Computed values

DFT (r2SCAN) run on InGaZnO4 in the amorphous phase, O atom (bonded to 1 In and 2 Ga; 3.10 Å from the defect) at an O vacancy (charge +2; the missing O was bonded to 2 In, 1 Ga and 1 Zn; nearest metals In at 2.3 Å, In at 2.3 Å, Zn at 2.5 Å, Ga at 2.9 Å and Ga at 3.2 Å) (remark: such values missed their lab check; a learned potential made the glass) finished: oxygen-17 quadrupolar coupling C_Q = 4.27 MHz, EFG tensor asymmetry = 0.74